Simulation summary

the gas-phase ion-pair formation e⁻ + Si(NMe2)(OMe)3 → Si(OMe)3⁻ + NMe2⁺ (rearranged) + e⁻ | PBE0-D3(BJ)//ωB97X-D3(BJ) (remark: not checked against measurements) | thermodynamic threshold (T = 0 K) 8.74 eV
gas-phase dissociative electron attachment e⁻ + RhCp(CO)(thf) → Rh(CO)(thf)⁻ + Cp, thf: tetrahydrofuran | r2SCAN-D4//ωB97X-D3(BJ) (remark: not checked against measurements) | thermodynamic threshold (T = 0 K) 1.89 eV
gas-phase dissociative ionization e⁻ + GaMe2(SMe) → GaMe2 + SMe⁺ (rearranged) + 2 e⁻ | B2GP-PLYP-D3(BJ)//ωB97X-D3(BJ) (remark: not checked against measurements) | thermodynamic threshold (T = 0 K) 11.50 eV
gas-phase dissociative ionization e⁻ + PtMe3(NH2) → PtMe2(NH2)⁺ + CH3 + 2 e⁻ | B2GP-PLYP-D3(BJ)//ωB97X-D3(BJ) (remark: not checked against measurements) | thermodynamic threshold (T = 0 K) 9.26 eV
gas-phase dissociative ionization e⁻ + PMe2(SMe) → PMe2 + SMe⁺ (rearranged) + 2 e⁻ | CCSD(T)//ωB97X-D3(BJ) (remark: not checked against measurements) | thermodynamic threshold (T = 0 K) 10.73 eV
gas-phase dissociative ionization e⁻ + Ir(allyl)(CO)2 → Ir(allyl)(CO) + CO⁺ + 2 e⁻ | CCSD(T)//ωB97X-D3(BJ) (remark: not checked against measurements) | thermodynamic threshold (T = 0 K) 16.42 eV
gas-phase dissociative ionization e⁻ + Ni(OH)(dmamp) → Ni(OH) + dmamp⁺ (rearranged) + 2 e⁻, dmamp: 1-dimethylamino-2-methyl-2-propoxo | r2SCAN-D4//ωB97X-D3(BJ) (remark: not checked against measurements) | thermodynamic threshold (T = 0 K) 9.48 eV
the gas-phase dissociative electron attachment e⁻ + TaCl4(Me-amd) → TaCl3(Me-amd) + Cl⁻, Me-amd: N,N'-dimethylacetamidinato | B2GP-PLYP-D3(BJ)//ωB97X-D3(BJ) (remark: not checked against measurements) | thermodynamic threshold (T = 0 K) 0.50 eV